dehydrated amorphous SiO2 with strained, exposed Si sites and 1.4 free OH/nm², O atom (bonded to H and C; donating an H bond to O) of intact adsorbed CF3COOH, surface coverage 0.69 nm⁻² / r²SCAN ΔSCF on r²SCAN+rVV10 geometries (remark: not checked against measurements; one small patch, and a learned potential made the glass; the surface is metastable, as it has a lower form; at best metastable, as a reacted form is lower; less sure, as electrons probably drifted into a level that the hole pulls down) / ΔEB(O 1s) referenced to gas-phase CF3COOH (O bonded to H and C): -0.25 eV / final-state (screening) part of the O 1s shift (relative to O bonded to H and C in gaseous CF3COOH): -1.40 eV